We ran r2SCAN on GaNbS2 (P-6m2) and found that its modulus of the niobium nuclear quadrupole coupling e²Qq/h is 35.9 MHz, its highest Nb NQR frequency is 5.98 MHz, its electric field gradient Vzz at S is 1.71 ×10²¹ V/m², its sulfur electric field gradient (EFG) asymmetry parameter is 0.00, its modulus of the sulfur nuclear quadrupole coupling e²Qq/h is 2.86 MHz and its highest S NQR frequency is 1.43 MHz.